Relaxed structures from a DFT study of a neutral In atom on Ga's site in clean GaAs(110), strained by −3.0% in its plane

They can include metastable forms and reference structures, such as a clean host or a free molecule. Learned potentials proposed many of the starting structures, and made any amorphous part.

A slab (As54Ga53H12In), relaxed in r2SCAN+rVV10 with the first 24 atoms held:
120
Lattice="11.6212 0 0 0 10.9565 0 0 0 30" pbc="T T F"
H 0 0.875 6
H 3.874 0.875 6
H 7.747 0.875 6
H 1.937 3.256 6.033
H 5.811 3.256 6.033
H 9.684 3.256 6.033
H 0 6.354 6
H 3.874 6.354 6
H 7.747 6.354 6
H 1.937 8.734 6.033
H 5.811 8.734 6.033
H 9.684 8.734 6.033
Ga 0 0 7.303
Ga 3.874 0 7.303
Ga 7.747 0 7.303
As 1.937 4.109 7.303
As 5.811 4.109 7.303
As 9.684 4.109 7.303
Ga 0 5.478 7.303
Ga 3.874 5.478 7.303
Ga 7.747 5.478 7.303
As 1.937 9.587 7.303
As 5.811 9.587 7.303
As 9.684 9.587 7.303
As 0 1.261 9.349
As 3.874 1.261 9.349
As 7.748 1.261 9.349
Ga 1.937 2.675 9.282
Ga 5.811 2.675 9.282
Ga 9.684 2.675 9.281
As 0 6.739 9.35
As 3.874 6.739 9.349
As 7.747 6.739 9.35
Ga 1.937 8.153 9.28
Ga 5.811 8.152 9.28
Ga 9.684 8.152 9.281
As 1.937 3.992 11.335
As 5.811 3.992 11.335
As 9.684 3.994 11.332
As 1.937 9.472 11.332
As 5.81 9.472 11.332
As 9.684 9.47 11.333
Ga 0.001 5.406 11.369
Ga 3.874 5.405 11.367
Ga 7.747 5.406 11.369
Ga 0 10.884 11.367
Ga 3.874 10.885 11.368
Ga 7.748 10.884 11.367
As -0.001 1.257 13.388
As 3.874 1.256 13.391
As 7.748 1.257 13.388
Ga 1.937 2.668 13.38
Ga 5.811 2.668 13.38
Ga 9.684 2.67 13.375
As 0.001 6.737 13.39
As 3.874 6.735 13.387
As 7.746 6.737 13.39
Ga 1.938 8.149 13.375
Ga 5.81 8.149 13.375
Ga 9.684 8.148 13.378
As 1.937 3.987 15.427
As 5.81 3.987 15.427
As 9.684 3.996 15.416
Ga 0.003 5.402 15.412
Ga 3.874 5.4 15.407
Ga 7.744 5.403 15.413
As 1.937 9.469 15.42
As 5.811 9.469 15.42
As 9.684 9.467 15.423
Ga -0.001 10.881 15.411
Ga 3.874 10.882 15.416
Ga 7.748 10.882 15.411
As 3.874 1.259 17.439
As 7.752 1.263 17.43
As 11.617 1.263 17.43
As 0.003 6.73 17.439
As 3.874 6.73 17.429
As 7.744 6.73 17.439
Ga 1.937 2.671 17.482
Ga 5.811 2.671 17.482
Ga 9.684 2.679 17.464
Ga 1.938 8.145 17.466
Ga 5.809 8.145 17.466
Ga 9.684 8.137 17.466
Ga 3.874 5.401 19.448
Ga 7.762 10.873 19.434
Ga 11.606 10.873 19.434
As 1.938 3.974 19.545
As 5.81 3.974 19.544
As 9.684 3.976 19.524
Ga 0.002 5.397 19.458
Ga 7.746 5.397 19.459
As 9.684 9.433 19.524
As 1.93 9.468 19.51
As 5.818 9.468 19.51
Ga 3.874 10.884 19.457
As 3.874 6.804 21.435
As 7.757 1.246 21.47
As 11.612 1.246 21.47
As 3.874 1.27 21.495
As 0.01 6.732 21.5
As 7.738 6.732 21.499
Ga 9.684 2.688 21.627
Ga 1.926 8.199 21.615
Ga 5.822 8.199 21.615
Ga 9.685 8.155 21.64
Ga 1.918 2.68 21.651
Ga 5.83 2.68 21.651
Ga 7.762 4.977 23.14
Ga 11.607 4.977 23.14
Ga 3.874 10.474 23.134
Ga 7.754 10.471 23.131
Ga 11.615 10.471 23.131
In 3.874 5.014 23.274
As 9.684 3.779 23.839
As 1.935 9.273 23.839
As 5.813 9.272 23.838
As 9.684 9.264 23.847
As 1.804 3.665 23.916
As 5.944 3.665 23.915

A slab (As54Ga53H12In), relaxed in r2SCAN+rVV10 with the first 24 atoms held:
120
Lattice="11.6212 0 0 0 10.9565 0 0 0 30" pbc="T T F"
H 0 0.875 6
H 3.874 0.875 6
H 7.747 0.875 6
H 1.937 3.256 6.033
H 5.811 3.256 6.033
H 9.684 3.256 6.033
H 0 6.354 6
H 3.874 6.354 6
H 7.747 6.354 6
H 1.937 8.734 6.033
H 5.811 8.734 6.033
H 9.684 8.734 6.033
Ga 0 0 7.303
Ga 3.874 0 7.303
Ga 7.747 0 7.303
As 1.937 4.109 7.303
As 5.811 4.109 7.303
As 9.684 4.109 7.303
Ga 0 5.478 7.303
Ga 3.874 5.478 7.303
Ga 7.747 5.478 7.303
As 1.937 9.587 7.303
As 5.811 9.587 7.303
As 9.684 9.587 7.303
As 7.747 1.261 9.349
Ga 1.937 2.674 9.28
Ga 5.81 2.674 9.281
Ga 9.685 2.674 9.281
As 0 6.74 9.349
As 3.874 6.74 9.349
As 7.747 6.739 9.35
Ga 1.937 8.153 9.281
Ga 5.811 8.153 9.281
Ga 9.684 8.153 9.281
As 0 1.26 9.35
As 3.874 1.26 9.35
As 1.937 3.994 11.331
As 5.81 3.994 11.333
As 9.685 3.994 11.333
As 1.937 9.471 11.334
As 5.811 9.472 11.333
As 9.684 9.472 11.333
Ga 0 5.407 11.367
Ga 3.874 5.407 11.367
Ga 7.747 5.406 11.368
Ga 0 10.884 11.37
Ga 3.874 10.884 11.37
Ga 7.747 10.886 11.369
As 0 1.257 13.393
As 3.873 1.257 13.393
As 7.747 1.263 13.388
Ga 1.937 2.67 13.373
Ga 5.808 2.671 13.377
Ga 9.687 2.671 13.377
As -0.001 6.737 13.389
As 3.874 6.737 13.389
As 7.747 6.735 13.39
Ga 1.937 8.149 13.379
Ga 5.811 8.149 13.377
Ga 9.683 8.149 13.377
As 1.937 3.992 15.415
As 5.809 3.989 15.425
As 9.686 3.989 15.425
Ga -0.001 5.405 15.411
Ga 3.875 5.404 15.412
Ga 7.747 5.399 15.411
As 1.937 9.47 15.424
As 5.815 9.475 15.419
As 9.68 9.475 15.419
Ga 0 10.882 15.419
Ga 3.874 10.882 15.419
Ga 7.748 10.89 15.411
As 0.001 1.257 17.446
As 3.873 1.257 17.446
As 7.747 1.257 17.442
As 3.882 6.749 17.426
As 7.747 6.726 17.437
As 11.613 6.749 17.426
Ga 1.937 2.672 17.462
Ga 5.81 2.668 17.475
Ga 9.685 2.668 17.475
Ga 1.937 8.152 17.474
Ga 5.821 8.153 17.464
Ga 9.674 8.153 17.464
Ga 3.887 5.413 19.436
Ga 7.748 5.382 19.45
Ga 11.609 5.414 19.436
As 1.937 4.024 19.478
As 5.805 3.966 19.534
As 9.69 3.966 19.534
As 5.815 9.45 19.524
As 9.68 9.45 19.523
As 1.937 9.456 19.533
Ga 3.877 10.872 19.46
Ga 7.748 10.88 19.462
Ga 11.618 10.872 19.46
As 3.951 1.197 21.531
As 11.544 1.197 21.531
As 7.748 1.252 21.508
As 0 6.74 21.48
As 3.874 6.74 21.48
As 7.748 6.728 21.479
Ga 1.937 8.169 21.635
Ga 5.816 8.162 21.627
Ga 9.679 8.162 21.627
Ga 5.828 2.691 21.651
Ga 9.668 2.691 21.651
In 1.937 2.766 21.791
Ga 7.748 4.996 23.139
Ga 7.748 10.451 23.149
Ga 3.882 5.076 23.213
Ga 11.614 5.076 23.213
Ga 3.9 10.413 23.173
Ga 11.595 10.413 23.172
As 5.806 3.803 23.852
As 9.69 3.803 23.852
As 1.937 9.239 23.86
As 5.836 9.21 23.865
As 9.659 9.21 23.865
As 1.937 4.028 24.125

A slab (As54Ga53H12In), relaxed in r2SCAN+rVV10 with the first 24 atoms held:
120
Lattice="11.6212 0 0 0 10.9565 0 0 0 30" pbc="T T F"
H 0 0.875 6
H 3.874 0.875 6
H 7.747 0.875 6
H 1.937 3.256 6.033
H 5.811 3.256 6.033
H 9.684 3.256 6.033
H 0 6.354 6
H 3.874 6.354 6
H 7.747 6.354 6
H 1.937 8.734 6.033
H 5.811 8.734 6.033
H 9.684 8.734 6.033
Ga 0 0 7.303
Ga 3.874 0 7.303
Ga 7.747 0 7.303
As 1.937 4.109 7.303
As 5.811 4.109 7.303
As 9.684 4.109 7.303
Ga 0 5.478 7.303
Ga 3.874 5.478 7.303
Ga 7.747 5.478 7.303
As 1.937 9.587 7.303
As 5.811 9.587 7.303
As 9.684 9.587 7.303
As -0.001 1.26 9.35
As 7.748 1.26 9.35
Ga 1.937 2.673 9.281
Ga 5.811 2.673 9.281
Ga 9.684 2.675 9.281
As 0.001 6.74 9.35
As 3.874 6.742 9.345
As 7.747 6.74 9.35
Ga 1.936 8.155 9.282
Ga 5.811 8.155 9.282
Ga 9.684 8.153 9.281
As 3.874 1.259 9.351
As 1.938 3.991 11.335
As 5.81 3.991 11.335
As 9.684 4 11.33
As 1.936 9.472 11.336
As 5.812 9.472 11.336
As 9.684 9.469 11.336
Ga 0.004 5.407 11.368
Ga 3.874 5.406 11.357
Ga 7.744 5.407 11.368
Ga 3.874 10.885 11.372
Ga 7.749 10.885 11.369
Ga 11.619 10.885 11.369
As 3.874 1.26 13.394
As 7.754 1.266 13.387
As 11.615 1.266 13.387
Ga 1.936 2.671 13.383
Ga 5.811 2.671 13.383
Ga 9.684 2.683 13.376
As 0.003 6.73 13.395
As 3.874 6.737 13.373
As 7.745 6.73 13.395
Ga 1.935 8.149 13.38
Ga 5.812 8.149 13.38
Ga 9.684 8.137 13.376
As 1.937 3.987 15.434
As 5.81 3.987 15.434
As 9.684 3.989 15.433
Ga 0.001 5.401 15.423
Ga 3.874 5.401 15.388
Ga 7.746 5.401 15.423
As 1.925 9.489 15.414
As 5.823 9.489 15.414
As 9.684 9.45 15.422
Ga 3.874 10.885 15.418
Ga 7.766 10.884 15.402
Ga 11.603 10.884 15.402
As 3.874 6.815 17.343
As 7.761 1.235 17.439
As 11.608 1.235 17.439
As 0.007 6.732 17.45
As 7.741 6.732 17.45
As 3.874 1.25 17.451
Ga 1.922 2.644 17.472
Ga 5.825 2.644 17.472
Ga 9.684 2.669 17.485
Ga 9.684 8.138 17.481
Ga 1.918 8.181 17.465
Ga 5.829 8.181 17.465
As 9.685 3.984 19.538
In 3.874 5.436 19.503
Ga 7.754 5.399 19.47
Ga 11.615 5.399 19.47
As 9.684 9.44 19.541
Ga 3.874 10.873 19.471
Ga 7.749 10.866 19.467
Ga 11.62 10.866 19.467
As 1.844 3.889 19.554
As 5.904 3.889 19.554
As 1.94 9.446 19.554
As 5.808 9.446 19.554
As 7.768 1.236 21.514
As 11.601 1.236 21.514
As 3.874 1.26 21.506
As 0.01 6.741 21.512
As 7.738 6.741 21.512
Ga 9.684 2.695 21.638
Ga 1.915 2.656 21.674
Ga 5.833 2.656 21.674
As 3.874 6.822 21.691
Ga 1.914 8.213 21.703
Ga 5.834 8.213 21.703
Ga 9.685 8.161 21.652
Ga 0.001 4.992 23.155
Ga 3.874 4.984 23.216
Ga 7.747 4.992 23.155
Ga 3.874 10.499 23.181
Ga 7.774 10.477 23.185
Ga 11.595 10.477 23.185
As 1.925 3.773 23.872
As 5.823 3.773 23.872
As 9.685 3.786 23.852
As 9.685 9.231 23.879
As 1.925 9.321 23.911
As 5.823 9.321 23.911

A slab (As54Ga53H12In), relaxed in r2SCAN+rVV10 with the first 24 atoms held:
120
Lattice="11.6212 0 0 0 10.9565 0 0 0 30" pbc="T T F"
H 0 0.875 6
H 3.874 0.875 6
H 7.747 0.875 6
H 1.937 3.256 6.033
H 5.811 3.256 6.033
H 9.684 3.256 6.033
H 0 6.354 6
H 3.874 6.354 6
H 7.747 6.354 6
H 1.937 8.734 6.033
H 5.811 8.734 6.033
H 9.684 8.734 6.033
Ga 0 0 7.303
Ga 3.874 0 7.303
Ga 7.747 0 7.303
As 1.937 4.109 7.303
As 5.811 4.109 7.303
As 9.684 4.109 7.303
Ga 0 5.478 7.303
Ga 3.874 5.478 7.303
Ga 7.747 5.478 7.303
As 1.937 9.587 7.303
As 5.811 9.587 7.303
As 9.684 9.587 7.303
As 7.747 1.267 9.347
Ga 1.937 2.671 9.271
Ga 5.808 2.674 9.281
Ga 9.687 2.674 9.281
Ga 1.937 8.153 9.283
Ga 5.813 8.153 9.281
Ga 9.682 8.153 9.281
As 0 1.258 9.351
As 3.874 1.258 9.351
As 3.875 6.74 9.35
As 7.747 6.736 9.352
As 11.62 6.74 9.35
As 1.937 3.995 11.312
As 5.808 3.986 11.338
As 9.687 3.986 11.338
As 1.937 9.473 11.337
As 5.818 9.478 11.331
As 9.677 9.478 11.331
Ga 3.876 5.407 11.37
Ga 7.747 5.395 11.367
Ga 11.619 5.407 11.37
Ga 3.875 10.884 11.373
Ga 7.747 10.898 11.368
Ga 11.619 10.884 11.373
Ga 1.937 2.667 13.343
As -0.001 1.254 13.4
As 3.874 1.254 13.399
As 7.747 1.256 13.402
Ga 5.81 2.669 13.388
Ga 9.685 2.669 13.388
As 7.747 6.714 13.392
As 3.886 6.755 13.381
As 11.608 6.755 13.381
Ga 5.83 8.148 13.368
Ga 9.665 8.148 13.368
Ga 1.937 8.15 13.383
As 1.937 4.066 15.317
As 5.805 3.987 15.438
As 9.69 3.987 15.438
Ga 3.892 5.433 15.406
Ga 7.747 5.395 15.431
Ga 11.603 5.433 15.406
As 5.825 9.445 15.426
As 9.67 9.444 15.426
As 1.937 9.462 15.436
Ga 3.89 10.852 15.409
Ga 7.747 10.879 15.429
Ga 11.605 10.852 15.409
As 3.968 1.169 17.458
As 11.526 1.169 17.458
As 7.747 1.255 17.456
In 1.937 2.701 17.504
Ga 5.822 2.668 17.492
Ga 9.672 2.668 17.492
As 0.003 6.73 17.461
As 3.871 6.73 17.461
As 7.747 6.728 17.46
Ga 1.937 8.148 17.492
Ga 5.81 8.144 17.495
Ga 9.684 8.144 17.495
As 5.805 3.979 19.549
As 9.69 3.979 19.549
Ga 3.891 5.435 19.511
Ga 7.747 5.398 19.482
Ga 11.604 5.435 19.511
Ga 3.888 10.849 19.498
Ga 11.607 10.849 19.498
Ga 7.748 10.874 19.474
As 1.937 9.446 19.556
As 5.824 9.431 19.571
As 9.671 9.431 19.571
As 1.937 4.059 19.69
As 0.004 1.269 21.516
As 3.87 1.269 21.516
As 7.748 1.27 21.503
As 7.748 6.724 21.536
As 3.888 6.762 21.552
As 11.607 6.762 21.552
Ga 1.937 2.701 21.732
Ga 5.809 2.697 21.654
Ga 9.686 2.697 21.654
Ga 1.937 8.178 21.673
Ga 5.831 8.177 21.694
Ga 9.664 8.177 21.694
Ga 0.001 5 23.186
Ga 3.874 5 23.186
Ga 7.748 4.976 23.177
Ga 3.877 10.485 23.17
Ga 7.748 10.504 23.172
Ga 11.618 10.485 23.17
As 1.937 3.814 23.935
As 5.806 3.776 23.875
As 9.689 3.777 23.875
As 1.937 9.289 23.88
As 5.82 9.298 23.892
As 9.676 9.298 23.892

A slab (As54Ga53H12In), relaxed in r2SCAN+rVV10 with the first 24 atoms held:
120
Lattice="11.6212 0 0 0 10.9565 0 0 0 30" pbc="T T F"
H 0 0.875 6
H 3.874 0.875 6
H 7.747 0.875 6
H 1.937 3.256 6.033
H 5.811 3.256 6.033
H 9.684 3.256 6.033
H 0 6.354 6
H 3.874 6.354 6
H 7.747 6.354 6
H 1.937 8.734 6.033
H 5.811 8.734 6.033
H 9.684 8.734 6.033
Ga 0 0 7.303
Ga 3.874 0 7.303
Ga 7.747 0 7.303
As 1.937 4.109 7.303
As 5.811 4.109 7.303
As 9.684 4.109 7.303
Ga 0 5.478 7.303
Ga 3.874 5.478 7.303
Ga 7.747 5.478 7.303
As 1.937 9.587 7.303
As 5.811 9.587 7.303
As 9.684 9.587 7.303
Ga 1.937 2.665 9.259
Ga 5.811 2.674 9.286
Ga 9.684 2.674 9.286
As 3.886 6.757 9.34
As 11.609 6.757 9.34
Ga 1.937 8.155 9.285
Ga 5.827 8.152 9.276
Ga 9.667 8.152 9.276
As 3.876 1.254 9.357
As 7.747 1.256 9.357
As 11.619 1.254 9.357
As 7.747 6.721 9.355
As 1.937 4.069 11.231
As 5.805 3.985 11.348
As 9.689 3.985 11.347
As 5.826 9.447 11.339
As 9.669 9.447 11.339
As 1.937 9.464 11.347
Ga 3.893 5.434 11.36
Ga 7.747 5.395 11.384
Ga 11.602 5.434 11.36
Ga 3.891 10.854 11.365
Ga 7.747 10.884 11.384
Ga 11.604 10.854 11.365
As 3.969 1.167 13.413
As 11.526 1.166 13.413
As 7.747 1.254 13.412
In 1.937 2.696 13.406
Ga 5.822 2.665 13.398
Ga 9.673 2.665 13.398
As 0.002 6.728 13.412
As 3.872 6.728 13.412
As 7.747 6.722 13.412
Ga 1.937 8.144 13.397
Ga 5.812 8.139 13.4
Ga 9.682 8.139 13.4
As 5.805 3.985 15.449
As 9.69 3.985 15.449
Ga 7.747 5.393 15.442
Ga 7.747 10.877 15.44
Ga 3.893 5.433 15.467
Ga 11.602 5.433 15.468
As 5.826 9.442 15.465
As 9.669 9.442 15.465
As 1.937 9.459 15.45
Ga 3.89 10.849 15.461
Ga 11.604 10.849 15.462
As 1.937 4.068 15.583
As 0 1.252 17.472
As 3.874 1.252 17.472
As 7.747 1.255 17.467
Ga 5.809 2.667 17.502
Ga 9.685 2.667 17.502
As 7.747 6.713 17.48
As 3.887 6.754 17.493
As 11.608 6.754 17.493
Ga 1.937 8.15 17.508
Ga 5.83 8.148 17.527
Ga 9.664 8.148 17.526
Ga 1.937 2.666 17.557
Ga 3.875 5.398 19.498
Ga 7.748 5.386 19.498
Ga 11.62 5.398 19.497
Ga -0.001 10.88 19.494
Ga 3.875 10.879 19.494
Ga 7.748 10.892 19.497
As 1.937 3.976 19.6
As 5.807 3.968 19.564
As 9.688 3.968 19.564
As 1.937 9.458 19.564
As 5.818 9.463 19.573
As 9.678 9.463 19.573
As 0.002 1.262 21.534
As 3.872 1.263 21.534
As 7.747 1.271 21.534
As 3.876 6.744 21.531
As 7.747 6.739 21.526
As 11.619 6.744 21.531
Ga 1.937 2.695 21.701
Ga 5.807 2.695 21.675
Ga 9.688 2.695 21.675
Ga 1.937 8.173 21.668
Ga 5.813 8.174 21.674
Ga 9.681 8.174 21.673
Ga 0.002 5.001 23.181
Ga 3.873 5.001 23.181
Ga 7.748 4.997 23.175
Ga -0.001 10.469 23.177
Ga 3.875 10.469 23.176
Ga 7.748 10.476 23.176
As 1.937 3.804 23.906
As 5.81 3.796 23.885
As 9.686 3.796 23.885
As 1.937 9.267 23.883
As 5.814 9.27 23.886
As 9.682 9.27 23.886
